Y<sub>4</sub>O<sub>4</sub>S<sub>3</sub> (No. 8) by r2SCAN with independent particles and HSE06's gap => spread of the onset of absorption between polarisations 1.21 eV, electronic permittivity by independent particles 5.41, limiting solar efficiency of a film 500 nm thick 1.1 %, absorption coefficient at 589 nm 0.00 per μm